1. m-ZrO2, Ge substitutional on Zr paired with a Sc substitutional on Zr (Ge_Zr–Sc_Zr), charge 0, spin 1/2, about C1 symmetry, nucleus: Zr with 7 O at 2.04 to 2.32 Å, 3.68 Å from the atom with the most spin: r2SCAN on HSE06 geometries (remark: a lower, rearranged state exists; the isotropic part is numerically unsure by about 3 MHz; the isotropic part lacks core polarization; in a test radical the isotropic part was over 25% off the all-electron value) ⁹¹Zr Fermi contact term A_iso 3.41 MHz